First-principles data

compound, symmetry, system, experiment, method, calculated electronic band gap [eV]
Al₃MgBa, I4̄m2, +2% uniaxial strain along [100], -, r2SCAN, 0.00
InAsO₃, R3m, -, -, HSE06, 4.24
CuSc₂Mg₂, I4/mmm, -1.5% uniaxial strain along [100], -, LDA, 0.00
ordered BeMgS₀.₅Te₁.₅, P4̄m2, -, -, LDA, 1.67
hexagonal GaInO₃, -, +2.25% shear strain between [0001] and [11-20], "unstrained GaInO3 (β-Ga2O3 type, C2/m): band gap 3.3 eV (approximate)", r2SCAN, 2.20
Sr2SbI, R-3m, -, -, WC, 1.18
Al₂SSe₂, Imm2, on the lattice of Ga2SSe2, -, HSE06, 3.29
zinc metagermanate (ZnGeO₃), R32, on the lattice of ZnSnO3, -, r²SCAN+rVV10, 1.41
ordered In₀.₇₅Al₀.₂₅As, R3m, +1.6% uniaxial strain along [11-20], -, HSE06, 0.72
Ca3SbBr3, Pm-3m, -, -, GW (G0W0@HSE06), 3.65
Mo₃V₂Zr, P2/m, -, -, PBEsol, 0.00
RhRbNa₂Cl₆, R3, -, -, DD-r²SCANH, 5.57
LuZn3InO6, R3m, -, -, PBEsol, 1.03
Mg₂K₂Si₂O₇, P3̄1m, at 1.5 GPa, -, r2SCAN, 6.16
AgLi₄Cl₅, R3m, -, -, HSE06, 4.21
ZnSn₅S₃Se₃, R3, on the lattice of Cd5ZnS3Se3, -, HSE06, 0.00